DFT results

[rev-vdW-DF2 on r2SCAN+rVV10 geometries] one Ni atom on a free-standing trigonal-prismatic (1H) WSe2 monolayer lacking one Se atom in the upper face and the Se atom directly beneath it (remark: not checked against measurements): barrier to pass through the sheet from where it lands = 1.93 eV
[r2SCAN+rVV10] one Ag atom on free-standing monolayer GaSe with one Se vacancy in the upper face (remark: not checked against measurements; from below, a trap on the path costs more to leave): barrier to pass through the sheet from where it lands (from above) = 1.94 eV, barrier to pass through the sheet from where it lands (from below) = 0.68 eV
[rev-vdW-DF2 on r2SCAN+rVV10 geometries] one Sb atom on free-standing monolayer 1H-MoS2 with one S vacancy in the upper face (remark: not checked against measurements): barrier to pass through the sheet from where it lands (from above) = 7.61 eV, barrier to pass through the sheet from where it lands (from below) = 4.86 eV
[RPBE on r2SCAN+rVV10 geometries] lone chromium adatom on suspended monolayer graphene with a subnanometre one-ring pore (six C atoms removed) whose 6 edge atoms are each capped by one fluorine atom (remark: not checked against measurements; a trap on the path costs more to leave): barrier to pass through the sheet from where it lands = 0.55 eV
[r2SCAN+rVV10] single Ir atom on freestanding 1H-MoTe2 monolayer with one Te vacancy in the top Te layer (remark: not checked against measurements): barrier to pass through the sheet from where it lands (from above) = 3.18 eV, barrier to pass through the sheet from where it lands (from below) = 0.04 eV
[r2SCAN+rVV10] free-standing defect-free H-phase WSe2 monolayer with one Ru adatom, at 2% biaxial tensile strain (remark: not checked against measurements; a trap on the path costs more to leave): barrier to pass through the sheet from where it lands = 0.66 eV
[rev-vdW-DF2 on r2SCAN+rVV10 geometries] single Pt atom on suspended single-layer InSe with one V_Se in the top face (remark: not checked against measurements; a trap on the path costs more to leave; from below, a trap on the path costs more to leave): barrier to pass through the sheet from where it lands (from above) = 1.94 eV, barrier to pass through the sheet from where it lands (from below) = 0.48 eV
[r2SCAN+rVV10] single Hf atom on freestanding pristine monolayer GaSe (remark: not checked against measurements; a trap on the path costs more to leave; the highest hop lies on one face, not in the crossing; assumes that the spin changes freely): barrier to pass through the sheet from where it lands = 0.06 eV
[r2SCAN+rVV10] Ti adatom on freestanding 1H-MoS2 (monolayer) with one Mo atom substituted by Re (remark: not checked against measurements): barrier to pass through the sheet from where it lands = 1.57 eV
[HSE06+rVV10 on r2SCAN+rVV10 geometries] one W atom on suspended graphene containing a single C vacancy (remark: not checked against measurements; leaving the opening costs more): barrier to pass through the sheet from where it lands = 4.35 eV
[RPBE on r2SCAN+rVV10 geometries] Sn (single atom) / free-standing 1L h-BN with tetravacancy (1 B + 3 adjacent atoms missing) (remark: not checked against measurements; a trap on the path costs more to leave; assumes that the spin changes freely): barrier to pass through the sheet from where it lands = 1.68 eV
[RPBE on r2SCAN+rVV10 geometries] Cu adatom on a free-standing 1H-WSe2 monolayer with a nearest-neighbour Se divacancy in the top layer (remark: not checked against measurements): barrier to pass through the sheet from where it lands (from above) = 3.15 eV, barrier to pass through the sheet from where it lands (from below) = 1.55 eV
[rev-vdW-DF2 on r2SCAN+rVV10 geometries] Ru adatom on a free-standing 1T-HfS2 monolayer containing a single top-layer S vacancy (remark: not checked against measurements; assumes that the spin changes freely): barrier to pass through the sheet from where it lands (from above) = 1.25 eV, barrier to pass through the sheet from where it lands (from below) = 1.93 eV
[rev-vdW-DF2 on r2SCAN+rVV10 geometries] Sc adatom on a free-standing 1T-ZrS2 monolayer containing a single top-layer S vacancy (remark: not checked against measurements; may not be converged; a trap on the path costs more to leave): barrier to pass through the sheet from where it lands (from above) = 1.17 eV, barrier to pass through the sheet from where it lands (from below) = 1.44 eV
[rev-vdW-DF2 on r2SCAN+rVV10 geometries] Ta single atom on pristine 1H-phase WSe2 monolayer, free-standing (remark: not checked against measurements; a trap on the path costs more to leave; the highest hop lies on one face, not in the crossing; assumes that the spin changes freely): barrier to pass through the sheet from where it lands = 0.31 eV
[HSE06+rVV10 on r2SCAN+rVV10 geometries] one Ni atom on free-standing pristine monolayer 1T-HfS2 (remark: not checked against measurements): barrier to pass through the sheet from where it lands = 2.63 eV
[rev-vdW-DF2 on r2SCAN+rVV10 geometries] one K atom on a free-standing trigonal-prismatic (1H) MoS2 monolayer lacking one S atom in the upper face and the S atom directly beneath it (remark: not checked against measurements): barrier to pass through the sheet from where it lands = 7.59 eV
[r2SCAN+rVV10] lone Pd adatom on a suspended 1H-MoS2 sheet, one layer thick, with a 21.8° tilt boundary of pentagons and heptagons with Mo-Mo bonds (remark: not checked against measurements): barrier to pass through the sheet from where it lands = 2.13 eV
[rev-vdW-DF2 on r2SCAN+rVV10 geometries] Ag on free-standing graphene with a quadruple vacancy formed by removing one C and its three nearest neighbours (remark: not checked against measurements; leaving the opening costs more): barrier to pass through the sheet from where it lands = 0.04 eV
[r2SCAN+rVV10] Bi single atom on pristine 1H-phase WS2 monolayer, free-standing (remark: not checked against measurements; assumes that the spin changes freely): barrier to pass through the sheet from where it lands = 9.06 eV
[rev-vdW-DF2 on r2SCAN+rVV10 geometries] one Nb atom on free-standing monolayer h-BN with a single N vacancy (remark: not checked against measurements; a trap on the path costs more to leave): barrier to pass through the sheet from where it lands (from above) = 2.73 eV, barrier to pass through the sheet from where it lands (from below) = 2.73 eV
[rev-vdW-DF2 on r2SCAN+rVV10 geometries] Zn single atom on suspended monolayer h-BN with a single V_N defect (remark: not checked against measurements): barrier to pass through the sheet from where it lands (from above) = 3.60 eV, barrier to pass through the sheet from where it lands (from below) = 3.60 eV
[rev-vdW-DF2] one Y atom on free-standing pristine monolayer 1H-NbS2 (remark: not checked against measurements): barrier to pass through the sheet from where it lands = 4.56 eV
[RPBE on r2SCAN+rVV10 geometries] Re single atom on pristine 1H-phase WSe2 monolayer, free-standing (remark: not checked against measurements; a trap on the path costs more to leave): barrier to pass through the sheet from where it lands = 0.05 eV
[RPBE on r2SCAN+rVV10 geometries] isolated Ag atom on suspended defect-free single-layer h-BN, strained 6% biaxially in tension (remark: not checked against measurements): barrier to pass through the sheet from where it lands = 6.78 eV
[r2SCAN+rVV10] one Sn atom on suspended single-layer 1H-WS2 containing one W vacancy (remark: not checked against measurements; a trap on the path costs more to leave; leaving the opening costs more): barrier to pass through the sheet from where it lands = 1.09 eV
[rev-vdW-DF2 on r2SCAN+rVV10 geometries] Cd on free-standing graphene with an O_4 divacancy (O substituting rim carbons) (remark: not checked against measurements): barrier to pass through the sheet from where it lands = 2.91 eV
[RPBE on r2SCAN+rVV10 geometries] one Ni atom on free-standing monolayer h-BN with a six-atom hole (one ring) whose 6 rim atoms each carry one H (remark: not checked against measurements; the atom pulls one of the sheet's from its place; leaving the opening costs more): barrier to pass through the sheet from where it lands = 0.52 eV
[RPBE on r2SCAN+rVV10 geometries] single Mg atom on suspended single-layer InSe with one V_Se in the top face (remark: not checked against measurements; a trap on the path costs more to leave; from below, a trap on the path costs more to leave; leaving the opening costs more): barrier to pass through the sheet from where it lands (from above) = 0.71 eV, barrier to pass through the sheet from where it lands (from below) = 0.89 eV
[rev-vdW-DF2 on r2SCAN+rVV10 geometries] lone ruthenium adatom on suspended monolayer 1H-MoSe2 with one Mo and three of its coordinating Se atoms missing, cut from the upper surface (remark: not checked against measurements; assumes that the spin changes freely; leaving the opening costs more): barrier to pass through the sheet from where it lands (from above) = 0.85 eV, barrier to pass through the sheet from where it lands (from below) = 1.08 eV, barrier to pass through the sheet from its deepest site = 1.11 eV
[r2SCAN+rVV10] isolated Mn atom on suspended defect-free single-layer h-BN, strained 4% biaxially in tension (remark: not checked against measurements; assumes that the spin changes freely): barrier to pass through the sheet from where it lands = 4.76 eV
[r2SCAN+rVV10 on rev-vdW-DF2 geometries] one Hf atom on suspended single-layer 1H-TaS2 containing one Ta vacancy (remark: not checked against measurements; a trap on the path costs more to leave; leaving the opening costs more; noisy, as this method makes the sheet falsely magnetic): barrier to pass through the sheet from where it lands = 0.03 eV